Calculated properties

With r2SCAN+rVV10, we obtain for the reaction Al(CH3)3(g) → Al(CH3)2* + CH3* (dissociative adsorption; Al(CH3)2 goes to the As atom and CH3 to the In atom) at a threefold atom at the trench's edge and the dimer atom that it bears (bare In and bare As) on clean InAs(001)-β2(2×4) (2.96 nm² cell) a TS distance between the Al and As atoms that become bonded of 2.43 Å, a TS distance between the C and In atoms that become bonded of 2.23 Å, a d(Al–C) at the TS (bond cleaved) of 2.78 Å and a lower bound on the imaginary frequency of the transition state of 62 cm-1.